DFT results

Mg2Ga [P-62c], at 8 GPa
functional: HSE06 hybrid DFT
average DOS within approximately ±0.4 eV of the Fermi level: 0.221 states/eV per atom

Sn$_{3}$NbSe$_{8}$ [P3m1, trigonal]
functional: r2SCAN+rVV10
remark: doubtful: the average over energy may be far from the value at the Fermi level itself, and can even change the other way
average DOS within approximately ±0.4 eV of the Fermi level: 0.217 states/eV per atom

Pb2Hg5SeTe6 [R3m]
functional: r2SCAN meta-GGA
average DOS within approximately ±0.4 eV of the Fermi level: 0.390 states/eV per atom

HfSn7B4N4 [Cm]
functional: OFR2
average DOS within approximately ±0.4 eV of the Fermi level: 0.241 states/eV per atom